DFT results

transition-state theory on r2SCAN+rVV10 predicts that the reaction Ru(dmbd)(CO)3 → Ru(dmbd)(CO)2* + CO* (Ru(dmbd)(CO)3 = tricarbonyl(2,3-dimethylbutadiene)ruthenium) at a full inhibitor layer of butylphosphonic acid (bound by BuPO3H2 → PC4H10O3* + ½ H2; 5.7 per nm²), less one molecule per cell, on pristine Ru(0001) (A = 1.57 nm², P = 10 Pa) (remark: not checked against measurements; from a constrained structure, not a true saddle; the reference layer relaxed to a lower form; the top may be a constrained point on the way into the layer; with estimated vibrations) has a log10 of the prefactor of the reaction from the adsorbed state in s⁻¹ (250 °C) of 12.1 and a log10 of the rate constant of the reaction from the adsorbed state in s⁻¹ (250 °C) of -15.8.
transition-state theory on r2SCAN+rVV10 predicts that the reaction [CH3O3S]* + HfCl4 → Cl* + [CH3O3S]HfCl3 at a full inhibitor layer of methanesulfonic acid (bound by MeSO3H + NH2* → CH3SO3* + NH3; 3.4 per nm²), less one molecule per cell, on a-Si3N4 with an areal density of 4.3 per nm² for NH2 and 4.3 per nm² for NH (A = 1.16 nm², P = 10 Pa) (remark: not checked against measurements; its edge-sharing tetrahedra may be unusually reactive; one patch of a glass that a learned potential made; the slab has a lower form; with estimated vibrations) has a log10 of the prefactor of the reaction from the adsorbed state in s⁻¹ (250 °C) of 13.1 and a log10 of the rate constant of the reaction from the adsorbed state in s⁻¹ (250 °C) of -6.7.
transition-state theory on r2SCAN+rVV10 gives the reaction HfCp(NMe2)3 → Hf(C5H5)(NMe2)2* + NMe2* (HfCp(NMe2)3 = (cyclopentadienyl)tris(dimethylamido)hafnium) at a full inhibitor layer of C6H6 (bound by C6H6 → C6H5* + ½ H2; 2.7 per nm²) on pristine W(110) (A = 1.48 nm², P = 10 Pa) (remark: not checked against measurements; from a constrained structure, not a true saddle; the inhibitors move aside, over an unknown barrier; with estimated vibrations) a log10 of the prefactor of the reaction from the adsorbed state in s⁻¹ (250 °C) of 8.2 and a log10 of the rate constant of the reaction from the adsorbed state in s⁻¹ (250 °C) of -20.7.
transition-state theory on r2SCAN+rVV10 gives the reaction O-[C3H9Si]* + Hf(OtBu)4 → O-Hf(OtBu)3* + [C3H9Si]OtBu (Hf(OtBu)4 = tetrakis(tert-butoxo)hafnium) at a full inhibitor layer of (dimethylamino)trimethylsilane (bound by SiMe3(NMe2) + H* → SiC3H9* + C2H7N; 2.8 per nm²) on a-SiO2 with a surface OH coverage of 4.1 per nm² (A = 1.45 nm², P = 10 Pa) (remark: not checked against measurements; one patch of a glass that a learned potential made; the slab has a lower form; with estimated vibrations) a log10 of the prefactor of the reaction from the adsorbed state in s⁻¹ (250 °C) of 8.7 and a log10 of the rate constant of the reaction from the adsorbed state in s⁻¹ (250 °C) of -18.4.